Q: What does rVV10 give for Mn4Fe3Ni (space group I4/mmm)?
A: The orbital magnetic moment of the most magnetic element is 0.021 μB, the ν (Hill average) is 0.294, the longitudinal sound speed in the polycrystalline material is 6.284 km s⁻¹, the aggregate shear-wave velocity V_S is 3.394 km s⁻¹ and the elastic Debye temperature θ_D is 498.2 K.